{"formula": "Si dangling bond bonded to two C atoms and one N atom near the interface between nitrided SiO2 and 4H-SiC(11-20)", "case": "0.6 Å into the 4H-SiC from interface 1, total charge 0, reaction: Si-H + NH3 → Si-NH2 + H2", "xc": "HSE06", "remark": "one path at one site in one model; a lower spin state wasn't relaxed; not checked against measurements", "saddle-point energy measured from the neutral passivated site and a gas-phase NH3 molecule at infinite separation [eV]": 4.70}